First-principles data

a free-standing (101) film of 5 cation layers cut from tetragonal (P42/nmc) Hf0.5Zr0.5O2, indexed on a 3.6 × 3.6 × 5.2 Å cell, Hf and Zr in alternate planes, with 5 H2O taken up on each face per 45 Å² cell
functional: r²SCAN+rVV10
remark: not checked against measurements
σ_surf along the 7.16 Å cell vector (tension-positive convention): -1.65 N/m
tension-positive surface stress at right angles to the cell's 7.16 Å side: 0.78 N/m
magnitude of the shear component of the surface stress along the 7.16 Å axis: 0.17 N/m